| Crystal | Symmetry | Case | Functional | Remark | Result |
|---|---|---|---|---|---|
| Ir2Al9 | No. 14 | structure optimized with r2SCAN, axes chosen so that c > b > a | HSE06 + Boltzmann transport with a constant relaxation time | the same calculation in r2SCAN missed its lab check on Hall coefficients for a constant mean free path; a component's sign depends on the scattering that is assumed | ordinary Hall coefficient R0 in the weak-field limit at 295 K, averaged over directions (negative for electron-like carriers) 1.73 ×10⁻¹⁰ m³/C |
| La11Ni4In9 | Cmmm | r2SCAN structure, axes c < a < b | r2SCAN+SOC + Boltzmann transport with a constant relaxation time | the same calculation in r2SCAN missed its lab check on Hall coefficients for a constant mean free path; the mean Hall coefficient's sign depends on the scattering that is assumed; may not be converged; so anisotropic that a polycrystal's value can lie far from the mean | 295 K ordinary Hall coeff. (low field, B along a, − for electrons, + for holes) -7.64 ×10⁻¹⁰ m³/C; weak-field ordinary Hall coefficient at 295 K with the magnetic field along the b axis -6.75 ×10⁻¹⁰ m³/C; weak-field ordinary Hall constant at 295 K for a c-axis field (positive if hole-like) -16.2 ×10⁻¹⁰ m³/C; ordinary Hall coefficient R0 in the weak-field limit at 295 K, averaged over directions (negative for electron-like carriers) -10.2 ×10⁻¹⁰ m³/C |
| HfIr3 | Pm-3m | r2SCAN structure | HSE06 + Boltzmann transport with a constant relaxation time | the same calculation in r2SCAN missed its lab check on Hall coefficients for a constant mean free path | weak-field ordinary Hall coefficient at 295 K 3.11 ×10⁻¹⁰ m³/C |
| Li2CdPb | No. 216 | at the r2SCAN equilibrium geometry | PBEsol + Boltzmann transport with a constant mean free path | the same calculation in r2SCAN missed its lab check; the lattice has imaginary phonons at 295 K in one or more functionals | weak-field ordinary Hall coefficient at 295 K -7.91 ×10⁻¹⁰ m³/C |
| Cu3P | No. 164 | at the r2SCAN equilibrium geometry | LAK + Boltzmann transport with a constant relaxation time | the same calculation in r2SCAN missed its lab check on Hall coefficients for a constant mean free path; the lattice has imaginary phonons at 295 K in one or more functionals; a component's sign depends on the scattering that is assumed | 295 K ordinary Hall coeff. (low field, B along a, − for electrons, + for holes) -0.536 ×10⁻¹⁰ m³/C; weak-field ordinary Hall constant at 295 K for a c-axis field (positive if hole-like) 1.46 ×10⁻¹⁰ m³/C; ordinary Hall coefficient R0 in the weak-field limit at 295 K, averaged over directions (negative for electron-like carriers) 0.131 ×10⁻¹⁰ m³/C |
| Mg4Ir7As6 | No. 229 | at the r2SCAN equilibrium geometry | LAK + Boltzmann transport with a constant relaxation time | the same calculation in r2SCAN missed its lab check on Hall coefficients for a constant mean free path | weak-field ordinary Hall coefficient at 295 K 5.58 ×10⁻¹⁰ m³/C |
| YNi4Si | No. 65 | r2SCAN cell and atomic positions, with b > a > c | HSE06 + Boltzmann transport with a constant relaxation time | the same calculation in r2SCAN missed its lab check on Hall coefficients for a constant mean free path | 295 K ordinary Hall coeff. (low field, B along a, − for electrons, + for holes) 0.190 ×10⁻¹⁰ m³/C; weak-field ordinary Hall coefficient at 295 K with the magnetic field along the b axis 0.312 ×10⁻¹⁰ m³/C; weak-field ordinary Hall constant at 295 K for a c-axis field (positive if hole-like) -0.698 ×10⁻¹⁰ m³/C; ordinary Hall coefficient R0 in the weak-field limit at 295 K, averaged over directions (negative for electron-like carriers) -0.065 ×10⁻¹⁰ m³/C |
| LaZn2Al2 | No. 139 | at the r2SCAN equilibrium geometry | PBEsol + Boltzmann transport with a constant relaxation time | the same calculation in r2SCAN missed its lab check on Hall coefficients for a constant mean free path; a component's sign depends on the scattering that is assumed | 295 K ordinary Hall coeff. (low field, B along a, − for electrons, + for holes) 4.58 ×10⁻¹⁰ m³/C; weak-field ordinary Hall constant at 295 K for a c-axis field (positive if hole-like) -0.231 ×10⁻¹⁰ m³/C; ordinary Hall coefficient R0 in the weak-field limit at 295 K, averaged over directions (negative for electron-like carriers) 2.98 ×10⁻¹⁰ m³/C |
| YRhGa | No. 62 | structure optimized with r2SCAN, axes chosen so that c > a > b | LAK + Boltzmann transport with a constant relaxation time | the same calculation in r2SCAN missed its lab check on Hall coefficients for a constant mean free path; so anisotropic that a polycrystal's value can lie far from the mean | 295 K ordinary Hall coeff. (low field, B along a, − for electrons, + for holes) 4.94 ×10⁻¹⁰ m³/C; weak-field ordinary Hall coefficient at 295 K with the magnetic field along the b axis -9.32 ×10⁻¹⁰ m³/C; weak-field ordinary Hall constant at 295 K for a c-axis field (positive if hole-like) 3.46 ×10⁻¹⁰ m³/C; ordinary Hall coefficient R0 in the weak-field limit at 295 K, averaged over directions (negative for electron-like carriers) -0.308 ×10⁻¹⁰ m³/C |
| HfNiAl | P-62m | r2SCAN structure | r2SCAN+SOC + Boltzmann transport with a constant mean free path | the same calculation in r2SCAN missed its lab check; so anisotropic that a polycrystal's value can lie far from the mean | 295 K ordinary Hall coeff. (low field, B along a, − for electrons, + for holes) 1.70 ×10⁻¹⁰ m³/C; weak-field ordinary Hall constant at 295 K for a c-axis field (positive if hole-like) 69.3 ×10⁻¹⁰ m³/C; ordinary Hall coefficient R0 in the weak-field limit at 295 K, averaged over directions (negative for electron-like carriers) 24.2 ×10⁻¹⁰ m³/C |
| Fe2P-type Pt2Ge | - | at the r2SCAN equilibrium geometry | r2SCAN+SOC + Boltzmann transport with a constant mean free path | the same calculation in r2SCAN missed its lab check; the mean Hall coefficient's sign depends on the scattering that is assumed | 295 K ordinary Hall coeff. (low field, B along a, − for electrons, + for holes) 6.23 ×10⁻¹⁰ m³/C; weak-field ordinary Hall constant at 295 K for a c-axis field (positive if hole-like) -6.08 ×10⁻¹⁰ m³/C; ordinary Hall coefficient R0 in the weak-field limit at 295 K, averaged over directions (negative for electron-like carriers) 2.13 ×10⁻¹⁰ m³/C |
| LaMg3 | Fm-3m | - | r2SCAN + Boltzmann transport with electron-phonon scattering | this method missed its lab check on Hall coefficients for a constant mean free path | weak-field ordinary Hall coefficient at 295 K -3.84 ×10⁻¹⁰ m³/C; μ_Hall (T = 295 K, e-ph scattering only) 19 cm²/Vs |
| ScPtP | No. 62 | structure optimized with r2SCAN, axes chosen so that c > a > b | PBEsol + Boltzmann transport with a constant relaxation time | the same calculation in r2SCAN missed its lab check on Hall coefficients for a constant mean free path | 295 K ordinary Hall coeff. (low field, B along a, − for electrons, + for holes) 28.0 ×10⁻¹⁰ m³/C; weak-field ordinary Hall coefficient at 295 K with the magnetic field along the b axis 17.3 ×10⁻¹⁰ m³/C; weak-field ordinary Hall constant at 295 K for a c-axis field (positive if hole-like) -52.9 ×10⁻¹⁰ m³/C; ordinary Hall coefficient R0 in the weak-field limit at 295 K, averaged over directions (negative for electron-like carriers) -2.52 ×10⁻¹⁰ m³/C |
| MoCoB | No. 62 | structure optimized with r2SCAN, axes chosen so that c > a > b | r2SCAN + Boltzmann transport with a constant relaxation time | this method missed its lab check on Hall coefficients for a constant mean free path | 295 K ordinary Hall coeff. (low field, B along a, − for electrons, + for holes) 9.96 ×10⁻¹⁰ m³/C; weak-field ordinary Hall coefficient at 295 K with the magnetic field along the b axis 14.5 ×10⁻¹⁰ m³/C; weak-field ordinary Hall constant at 295 K for a c-axis field (positive if hole-like) -5.38 ×10⁻¹⁰ m³/C; ordinary Hall coefficient R0 in the weak-field limit at 295 K, averaged over directions (negative for electron-like carriers) 6.37 ×10⁻¹⁰ m³/C |
| Pt5CdP | No. 123 | at the r2SCAN equilibrium geometry | PBEsol + Boltzmann transport with a constant mean free path | the same calculation in r2SCAN missed its lab check; a component's sign depends on the scattering that is assumed | 295 K ordinary Hall coeff. (low field, B along a, − for electrons, + for holes) 5.51 ×10⁻¹⁰ m³/C; weak-field ordinary Hall constant at 295 K for a c-axis field (positive if hole-like) 1.83 ×10⁻¹⁰ m³/C; ordinary Hall coefficient R0 in the weak-field limit at 295 K, averaged over directions (negative for electron-like carriers) 4.28 ×10⁻¹⁰ m³/C |
| LaRh2B2C | No. 139 | at the r2SCAN equilibrium geometry | HSE06 + Boltzmann transport with a constant relaxation time | the same calculation in r2SCAN missed its lab check on Hall coefficients for a constant mean free path | 295 K ordinary Hall coeff. (low field, B along a, − for electrons, + for holes) 0.722 ×10⁻¹⁰ m³/C; weak-field ordinary Hall constant at 295 K for a c-axis field (positive if hole-like) 1.93 ×10⁻¹⁰ m³/C; ordinary Hall coefficient R0 in the weak-field limit at 295 K, averaged over directions (negative for electron-like carriers) 1.13 ×10⁻¹⁰ m³/C |
| Zr2Ni2In | No. 127 | at the r2SCAN equilibrium geometry | PBEsol + Boltzmann transport with a constant mean free path | the same calculation in r2SCAN missed its lab check; so anisotropic that a polycrystal's value can lie far from the mean | 295 K ordinary Hall coeff. (low field, B along a, − for electrons, + for holes) 0.853 ×10⁻¹⁰ m³/C; weak-field ordinary Hall constant at 295 K for a c-axis field (positive if hole-like) 7.84 ×10⁻¹⁰ m³/C; ordinary Hall coefficient R0 in the weak-field limit at 295 K, averaged over directions (negative for electron-like carriers) 3.18 ×10⁻¹⁰ m³/C |
| La3Ni4Si4 | Immm | r2SCAN structure, axes a < b < c | HSE06 + Boltzmann transport with a constant mean free path | the same calculation in r2SCAN missed its lab check; a component's sign depends on the scattering that is assumed | 295 K ordinary Hall coeff. (low field, B along a, − for electrons, + for holes) 2.05 ×10⁻¹⁰ m³/C; weak-field ordinary Hall coefficient at 295 K with the magnetic field along the b axis 4.30 ×10⁻¹⁰ m³/C; weak-field ordinary Hall constant at 295 K for a c-axis field (positive if hole-like) 0.790 ×10⁻¹⁰ m³/C; ordinary Hall coefficient R0 in the weak-field limit at 295 K, averaged over directions (negative for electron-like carriers) 2.38 ×10⁻¹⁰ m³/C |
| B2 RhAl | - | at the r2SCAN equilibrium geometry | r2SCAN+SOC + Boltzmann transport with a constant mean free path | the same calculation in r2SCAN missed its lab check; the mean Hall coefficient's sign depends on the scattering that is assumed | weak-field ordinary Hall coefficient at 295 K -2.03 ×10⁻¹⁰ m³/C |
| ZrOsSi | No. 62 | structure optimized with r2SCAN, axes chosen so that c > a > b | PBEsol + Boltzmann transport with a constant relaxation time | the same calculation in r2SCAN missed its lab check on Hall coefficients for a constant mean free path; it has a gap, or nearly one, in some functional, so may be no metal; a component's sign depends on the scattering that is assumed | 295 K ordinary Hall coeff. (low field, B along a, − for electrons, + for holes) 43.0 ×10⁻¹⁰ m³/C; weak-field ordinary Hall coefficient at 295 K with the magnetic field along the b axis 39.6 ×10⁻¹⁰ m³/C; weak-field ordinary Hall constant at 295 K for a c-axis field (positive if hole-like) 23.2 ×10⁻¹⁰ m³/C; ordinary Hall coefficient R0 in the weak-field limit at 295 K, averaged over directions (negative for electron-like carriers) 35.2 ×10⁻¹⁰ m³/C |
| hexagonal ZrP | - | - | r2SCAN + Boltzmann transport with electron-phonon scattering | this method missed its lab check on Hall coefficients for a constant mean free path | 295 K ordinary Hall coeff. (low field, B along a, − for electrons, + for holes) -15.9 ×10⁻¹⁰ m³/C; weak-field ordinary Hall constant at 295 K for a c-axis field (positive if hole-like) -5.89 ×10⁻¹⁰ m³/C; ordinary Hall coefficient R0 in the weak-field limit at 295 K, averaged over directions (negative for electron-like carriers) -12.6 ×10⁻¹⁰ m³/C; phonon-limited Hall mobility at 295 K from direction-averaged transport coefficients 43 cm²/Vs |
| YAuAl | No. 62 | structure optimized with r2SCAN, axes chosen so that c > a > b | r2SCAN + Boltzmann transport with a constant mean free path | this method missed its lab check; a component's sign depends on the scattering that is assumed; so anisotropic that a polycrystal's value can lie far from the mean | 295 K ordinary Hall coeff. (low field, B along a, − for electrons, + for holes) 4.48 ×10⁻¹⁰ m³/C; weak-field ordinary Hall coefficient at 295 K with the magnetic field along the b axis -2.83 ×10⁻¹⁰ m³/C; weak-field ordinary Hall constant at 295 K for a c-axis field (positive if hole-like) 2.43 ×10⁻¹⁰ m³/C; ordinary Hall coefficient R0 in the weak-field limit at 295 K, averaged over directions (negative for electron-like carriers) 1.36 ×10⁻¹⁰ m³/C |
| YCuPb | No. 186 | at the r2SCAN equilibrium geometry | r2SCAN + Boltzmann transport with a constant mean free path | this method missed its lab check; the mean Hall coefficient's sign depends on the scattering that is assumed; so anisotropic that a polycrystal's value can lie far from the mean | 295 K ordinary Hall coeff. (low field, B along a, − for electrons, + for holes) -32.8 ×10⁻¹⁰ m³/C; weak-field ordinary Hall constant at 295 K for a c-axis field (positive if hole-like) 6.60 ×10⁻¹⁰ m³/C; ordinary Hall coefficient R0 in the weak-field limit at 295 K, averaged over directions (negative for electron-like carriers) -19.6 ×10⁻¹⁰ m³/C |
| Heusler Ni2ZrGa | Fm-3m | r2SCAN structure | PBEsol + Boltzmann transport with a constant mean free path | the same calculation in r2SCAN missed its lab check; the lattice has imaginary phonons at 295 K in one or more functionals; the mean Hall coefficient's sign depends on the scattering that is assumed | weak-field ordinary Hall coefficient at 295 K -0.085 ×10⁻¹⁰ m³/C |
| NbNiSi | Pnma | r2SCAN structure, axes b < a < c | LAK + Boltzmann transport with a constant mean free path | the same calculation in r2SCAN missed its lab check; a component's sign depends on the scattering that is assumed | 295 K ordinary Hall coeff. (low field, B along a, − for electrons, + for holes) 0.103 ×10⁻¹⁰ m³/C; weak-field ordinary Hall coefficient at 295 K with the magnetic field along the b axis -1.87 ×10⁻¹⁰ m³/C; weak-field ordinary Hall constant at 295 K for a c-axis field (positive if hole-like) -3.74 ×10⁻¹⁰ m³/C; ordinary Hall coefficient R0 in the weak-field limit at 295 K, averaged over directions (negative for electron-like carriers) -1.83 ×10⁻¹⁰ m³/C |
| BaCd2 | No. 74 | structure optimized with r2SCAN, axes chosen so that c > b > a | LAK + Boltzmann transport with a constant relaxation time | the same calculation in r2SCAN missed its lab check on Hall coefficients for a constant mean free path; the mean Hall coefficient's sign depends on the scattering that is assumed | 295 K ordinary Hall coeff. (low field, B along a, − for electrons, + for holes) -3.29 ×10⁻¹⁰ m³/C; weak-field ordinary Hall coefficient at 295 K with the magnetic field along the b axis 14.5 ×10⁻¹⁰ m³/C; weak-field ordinary Hall constant at 295 K for a c-axis field (positive if hole-like) 3.02 ×10⁻¹⁰ m³/C; ordinary Hall coefficient R0 in the weak-field limit at 295 K, averaged over directions (negative for electron-like carriers) 4.75 ×10⁻¹⁰ m³/C |
| LiRhAl2 | Fm-3m | r2SCAN structure | r2SCAN+SOC + Boltzmann transport with a constant mean free path | the same calculation in r2SCAN missed its lab check | weak-field ordinary Hall coefficient at 295 K 0.591 ×10⁻¹⁰ m³/C |
| LaMgRh | No. 62 | structure optimized with r2SCAN, axes chosen so that c > a > b | r2SCAN+SOC + Boltzmann transport with a constant mean free path | the same calculation in r2SCAN missed its lab check; so anisotropic that a polycrystal's value can lie far from the mean | 295 K ordinary Hall coeff. (low field, B along a, − for electrons, + for holes) -4.30 ×10⁻¹⁰ m³/C; weak-field ordinary Hall coefficient at 295 K with the magnetic field along the b axis -6.55 ×10⁻¹⁰ m³/C; weak-field ordinary Hall constant at 295 K for a c-axis field (positive if hole-like) 0.657 ×10⁻¹⁰ m³/C; ordinary Hall coefficient R0 in the weak-field limit at 295 K, averaged over directions (negative for electron-like carriers) -3.40 ×10⁻¹⁰ m³/C |
| BaIr2Si2 | No. 14 | r2SCAN-relaxed structure, b < c < a | PBEsol + Boltzmann transport with a constant relaxation time | the same calculation in r2SCAN missed its lab check on Hall coefficients for a constant mean free path; so anisotropic that a polycrystal's value can lie far from the mean | ordinary Hall coefficient R0 in the weak-field limit at 295 K, averaged over directions (negative for electron-like carriers) 1.63 ×10⁻¹⁰ m³/C |
| tetragonal Nb5Ge3 | - | at the r2SCAN equilibrium geometry | PBEsol + Boltzmann transport with a constant mean free path | the same calculation in r2SCAN missed its lab check | 295 K ordinary Hall coeff. (low field, B along a, − for electrons, + for holes) -4.67 ×10⁻¹⁰ m³/C; weak-field ordinary Hall constant at 295 K for a c-axis field (positive if hole-like) -4.80 ×10⁻¹⁰ m³/C; ordinary Hall coefficient R0 in the weak-field limit at 295 K, averaged over directions (negative for electron-like carriers) -4.71 ×10⁻¹⁰ m³/C |
| Ca5Pt3 | No. 140 | at the r2SCAN equilibrium geometry | r2SCAN + Boltzmann transport with a constant mean free path | this method missed its lab check; the bands' parts of the mean Hall coefficient nearly cancel, so unequal scattering could change even its sign | 295 K ordinary Hall coeff. (low field, B along a, − for electrons, + for holes) 0.564 ×10⁻¹⁰ m³/C; weak-field ordinary Hall constant at 295 K for a c-axis field (positive if hole-like) 0.651 ×10⁻¹⁰ m³/C; ordinary Hall coefficient R0 in the weak-field limit at 295 K, averaged over directions (negative for electron-like carriers) 0.593 ×10⁻¹⁰ m³/C |
| ScRe2O6 | P21/c | r2SCAN structure, axes b < c < a | PBEsol + Boltzmann transport with a constant relaxation time | the same calculation in r2SCAN missed its lab check on Hall coefficients for a constant mean free path; so anisotropic that a polycrystal's value can lie far from the mean | ordinary Hall coefficient R0 in the weak-field limit at 295 K, averaged over directions (negative for electron-like carriers) -6.24 ×10⁻¹⁰ m³/C |